Simulation summary

zinc telluride (space group F-43m, #216), fluorine at the tellurium position (F(Te)), defect charge +1, F relaxes away from the ideal site by HSE06 hybrid DFT → on-site force constant of F along the softest direction 1.4 eV/Å², on-site force constant of F along the intermediate principal axis 2.8 eV/Å², on-site spring constant k_max of fluorine in the direction of greatest stiffness 7.5 eV/Å²